Simulation summary

amorphous Ga-Zn-O with Ga:Zn = 1:2, O atom (bonded to 2 Ga and 1 Zn; 3.43 Å from the defect) at interstitial H (charge -1; as a hydroxyl; nearest metals Zn at 2.4 Å, Zn at 2.6 Å, Zn at 2.6 Å, Zn at 2.6 Å and Zn at 2.7 Å) by LAK on r2SCAN geometries (remark: such values missed their lab check; a learned potential made the glass; metals trap two of the electrons, and in HSE06 such forms are almost never as stable as charge +1; includes a lasting rearrangement of the glass) -> quadrupole coupling C_Q of ¹⁷O 4.38 MHz